Computed values

r²SCAN+rVV10 predicts that CaAl<sub>2</sub>P<sub>2</sub> (P6<sub>3</sub>/mmc, no. 194) has a V/N of 21.1 Å3/atom.
PBEsol predicts that Th<sub>2</sub>OsGe<sub>2</sub> (C2/m, no. 12) has a thermal pressure coefficient at 300 K (PBEsol) of 3.31 MPa/K and a PBEsol magnitude of the thermal pressure coefficient αK_T at T = 300 K of 3.31 MPa/K.
HSE06 gives K<sub>3</sub>V<sub>5</sub>O<sub>14</sub> (potassium pentavanadate) (P31m, no. 157) a theoretical lowest direct bandgap of 3.66 eV.
r²SCAN+rVV10 gives CsTaSeF<sub>4</sub> (P4/m, no. 83) a V/N of 21.1 Å3/atom.
vdW-DF3-opt2 gives NbS<sub>2</sub>Cl<sub>2</sub> (C2/m, no. 12) a magnetization M of 0.00 Bohr magnetons per atom.
HSE06 predicts that La(OH)Se (P2<sub>1</sub>/m, no. 11) has a theoretical lowest direct bandgap of 3.61 eV.
r²SCAN+rVV10 gives AgBi2S3Br (P21/m) a density of 6.58 g/cm^3, an E<sub>hull</sub> (compound itself excluded from the hull) of 36 meV/atom and a cohesive energy of 3.15 eV per atom.
r²SCAN gives Ag<sub>3</sub>SbPo<sub>4</sub> (I-42m, no. 121) a magnetization M of 0.00 Bohr magnetons per atom.
HSE06 predicts that Li<sub>2</sub>B<sub>3</sub>N<sub>3</sub>I<sub>2</sub> (P321, no. 150) has a theoretical band gap of 5.10 eV.
r²SCAN+rVV10 predicts that Cs2RbCdI4Cl (I4/mcm) has a V/N of 42.6 Å3/atom.
r²SCAN gives SrCaPd<sub>2</sub>H<sub>4</sub> (Pmma, no. 51) a V/N of 13.0 Å3/atom.
r²SCAN+rVV10 gives RbAgAu<sub>2</sub>Te<sub>2</sub> (C2/m, no. 12) a static dielectric constant of 9.6.